Calculated properties

Formula  Space group  Theory  Volume per atom [A^3/atom]
AuCuO$_2$  R$\bar{3}$m, No. 166  MACE-MPA-0 (machine-learned potential)  14.6